Simulation summary

LaThSe4Cl4 (C2) | r2SCAN+D3(BJ) | D(E) averaged from about 0.4 eV below to about 0.4 eV above EF: 0.128 states/eV per atom | maximum phonon frequency at Γ (simulation cell): 315.5 cm⁻¹
monoclinic Zn₂Pb₃S₅ (C2/m, No. 12) | PBEsol | ΔEf: -0.5 eV/atom
SrLaAuSTe2 (Cmcm), +0.8% biaxial strain in the (001) plane | HSE06 | calculated minimum direct band gap: 1.444 eV
tetragonal NiNbGe (I4/mmm, No. 139) | r2SCAN | D(E) averaged from about 0.2 eV below to about 0.2 eV above EF: 0.688 states/eV per atom | free-carrier plasma energy averaged over all directions: 3.056 eV | free-carrier plasma energy in the ab plane: 2.677 eV | intraband plasma energy for polarisation parallel to the c axis: 3.700 eV | bulk resistivity × MFP, directional mean: 15.94 10⁻¹⁶ Ω m² | resistivity–mean free path product in the basal plane: 20.20 10⁻¹⁶ Ω m²
rhombohedral VSrF₆ (R-3m, No. 166), biaxially strained by -1% in the (11-20) plane | r2SCANh | magnetic moment: 0.1 μ_B/atom
Pb2Ge2STe3 (R3m), +3.6% biaxial strain in the (0001) plane, other dimensions held | r2SCAN | calculated electronic band gap: 1.2 eV
CrGeF6 (P-1), on the lattice of CuGeF6 | r2SCAN | highest spin magnetic moment among all atomic sites: 3.343 μB
monoclinic Ag₃Fr₂Cl₅ (C2/m, No. 12) | HSE06 | calculated minimum direct band gap: 3.729 eV
TiMo5Al2C4 (P3m1) | optB88-vdW | calculated electronic band gap: 0.0 eV
rhombohedral CuIr (R-3m, No. 166) | PBEsol | D(E) averaged from about 0.2 eV below to about 0.2 eV above EF: 1.150 states/eV per atom | ⟨vF⟩: 3.791 10⁵ m/s | polycrystalline shear modulus in the Voigt-Reuss-Hill approximation: 111.4 GPa | VRH Young's modulus: 294.0 GPa | elastic modulus C11: 480.3 GPa | elastic modulus C12: 207.4 GPa
rock-salt strontium oxide (Fm-3m, No. 225), uniaxial [110] strain of -0.5% | DD-PBE0 | calculated electronic band gap: 5.5 eV; vs experiment: unstrained SrO (Fm-3m): band gap = 6.0 eV
triclinic VZnAgSO₃ (P1, No. 1) | PBEsol | ΔEf: -1.4 eV/atom
AuGeP (R3m) | PBEsol | softest optical mode frequency at q = 0 (negative if unstable): 35.84 cm⁻¹
rhombohedral Al₄InPAs₄ (R3m, No. 160), uniaxial [0001] strain of +1.5% | PBEsol | calculated minimum direct band gap: 0.907 eV
cubic Ag₆IrSc (Fm-3m, No. 225) | PBEsol (remark: doubtful) | D(E) averaged from about 0.2 eV below to about 0.2 eV above EF: 0.526 states/eV per atom
monoclinic CuCo₂VTa₂ (C2/m, No. 12) | MACE-MPA-0 (machine-learned potential) | softest optical mode frequency at q = 0 (negative if unstable): 68.15 cm⁻¹
tetragonal AlCd₂NaS₄ (I-42m, No. 121) | AM05 | me*: 0.21 mₑ
InGa2AsSb2 (P3m1), -3.6% biaxial strain in the (0001) plane, other dimensions held | v2-sregTM | D(E) averaged from about 0.2 eV below to about 0.2 eV above EF: 0.064 states/eV per atom
rhombohedral AlYSe₃ (R3m, No. 160) | rVV10 (remark: without LO-TO splitting) | highest Γ-point phonon frequency: 305 cm⁻¹
tetragonal GaInLi₂Te₄ (I-4, No. 82) | r2SCAN+D3(BJ) | directionally averaged hole effective mass (harmonic mean): 0.411 mₑ
monoclinic Ta₂S₅ (C2/m, No. 12) | MS-PBEl | ΔEf: -0.6 eV/atom
Sn4Se5Te3 (P3m1) | HSE06 | calculated electronic band gap: 0.0 eV
cubic RbCsTe (F-43m, No. 216) | WC | Poisson's ratio (Voigt–Reuss–Hill average): 0.321 | polycrystalline longitudinal elastic wave velocity vl: 2.331 km s⁻¹ | transverse acoustic velocity vT in polycrystalline form: 1.197 km s⁻¹ | θD from the mean sound velocity: 105.8 K
OsAsSe (P21/c) | HSE06 (remark: without LO-TO splitting) | highest Γ-point phonon frequency: 320 cm⁻¹
ZrWMo2Si8 (P4/mmm) | r2SCAN | density ρ: 6.789 g/cc | ⟨dNN⟩: 2.607 Å | lattice parameter a: 3.215 Å | length of lattice vector c: 16.36 Å | average distance from the Zr site to its 10 nearest neighbors: 2.865 Å
KNa2VSe4 (I-42m) | HSE06 | calculated electronic band gap: 1.9 eV
Al2InP3 (P6322), -2.4% biaxial strain in the (10-10) plane | r2SCAN+rVV10 | D(E) averaged from about 0.4 eV below to about 0.4 eV above EF: 0.242 states/eV per atom | strain-induced change in total energy: 11.61 meV atom⁻¹ | mean biaxial stress (tension positive): -4.604 GPa
tetragonal MgBaO₂ (P4/nmm, No. 129) | vdW-DF3-opt2 | calculated electronic band gap: 2.7 eV
trigonal AlMo₂ (P-3m1, No. 164) | r2SCAN | lattice parameter a: 4.422 Å | length of lattice vector c: 2.714 Å | density ρ: 7.910 g/cc | ⟨dNN⟩: 2.663 Å
tetragonal Zr₂YN₃ (I4/mmm, No. 139) | r2SCAN+SOC | D(E) averaged from about 0.2 eV below to about 0.2 eV above EF: 0.260 states/eV per atom
HfAs2 (P4/nmm) | OFR2 | D(E) averaged from about 0.2 eV below to about 0.2 eV above EF: 0.316 states/eV per atom
orthorhombic ScLa₂Si₂ (Immm, No. 71) | PBEsol | D(E) averaged from about 0.2 eV below to about 0.2 eV above EF: 0.986 states/eV per atom | polycrystalline shear modulus in the Voigt-Reuss-Hill approximation: 40.28 GPa | VRH Young's modulus: 101.1 GPa | free-carrier plasma energy averaged over all directions: 2.663 eV | bulk resistivity × MFP, directional mean: 21.17 10⁻¹⁶ Ω m² | Poisson's ratio (Voigt–Reuss–Hill average): 0.255